| compound | case | functional | remark | result |
|---|---|---|---|---|
| α-cristobalite SiO₂(101) with a single-silanol density of 4.9 nm⁻² | band of the antisymmetric C-H stretch of CH3 bonded to N (the lower in wavenumber of 2 such; 5 modes per cell) at the reacting site after the step O-H* + HfCp(NMe2)3 → O-Hf(C5H5)(NMe2)2* + HNMe2, 1.6 nm² cell | PBEsol | not checked against measurements; the product may have lower forms; rough, from few k-points | total in-plane IR intensity per cell (both components added) 130 km/mol |
| clean, 2×1-reconstructed (001) face of silicon | band of the rock of SiH2 bonded to Si (mixed with the wag of SiH2 bonded to Si; one mode per cell) at the reacting site after the step Si2H6(g) → Si2H5* + H* (at the two atoms of one dimer (bare Si and bare Si)), 2.4 nm² cell | PBEsol | not checked against measurements; the product may have lower forms | IR band intensity per simulation cell (electric field along the surface normal) 11 km/mol |